DFT-PBEsol predicts that neutral Mg on the Ni site in MgNi4As2 (space group P4_2/mnm, No. 136) (simulation box of 28 atoms) has a density of states within about 0.4 eV of the Fermi energy of 0.593 states/eV per atom.
DFT-HSE06 predicts that the (111) surface of Sc6Sn2O (space group Fm-3m) (15.3 Å film) has a density of states within about 0.2 eV of the Fermi energy of 0.964 states/eV per atom.